Simulation summary

an isolated Ni adatom on Ta(110) under 3% biaxial tensile strain was studied in r²SCAN+rVV10 (remark: the program warned about an electronic state), where its distance to the closest Ta atom at the energetically most favorable site equals 2.43 Å, its adsorption height at the most stable site, measured from the clean surface's topmost atom equals 1.67 Å, its Bader charge in the ground-state adsorption site equals -0.70 e and its adatom spin moment magnitude (Hirshfeld) at the preferred adsorption site equals 0.00 μ_B.